First-principles data

HSE predicts that a tin dopant on a gallium site (site 2 of 6) in trigonal Ga6P5Sb (P3m1, #156) (1 of 24 replaced) (remark: doubtful) has a total spin magnetic moment of the cell of 0.000 Bohr magnetons and a max. atomic spin moment ms of 0.000 Bohr magnetons.
WC gives an yttrium dopant on a zirconium site in polar orthorhombic zirconia (1 of 8 replaced) a total spin magnetic moment of the cell of 0.986 Bohr magnetons and a max. atomic spin moment ms of 0.338 Bohr magnetons.
GGA-PBEsol gives an indium dopant on a zinc site in hexagonal KZnSb (P-6m2, #187) (1 of 8 replaced) (remark: doubtful: the moment doesn't fit the electron count, so bands are partly filled on this k-mesh) a total spin magnetic moment of the cell of 0.548 Bohr magnetons and a max. atomic spin moment ms of 0.047 Bohr magnetons.
r²SCAN gives a neutral germanium self-interstitial in monoclinic Ge7Si (Pm, #6) (64-atom supercell) (remark: doubtful: the moment doesn't fit the electron count, so bands are partly filled on this k-mesh) a total spin magnetic moment of the cell of 0.608 Bohr magnetons and a max. atomic spin moment ms of 0.115 Bohr magnetons.